Simulation summary

HSE06 predicts that Au3Cu3Sn2 (space group Pmmm) has a formation energy of -0.04 eV per atom.